Calculated properties

formula, space group, case, method, formation energy calculated with the BEEF-vdW functional [eV/atom], σ(ΔEf) over the BEEF-vdW ensemble [eV/atom], uncertainty in the energy above the competing-phase mixture [meV/atom], share of ensemble functionals that energetically favor it over the mixture of competing phases [%]
BeB7, Cm, compare: mixture, BEEF-vdW, -0.081, 0.027, 12, 100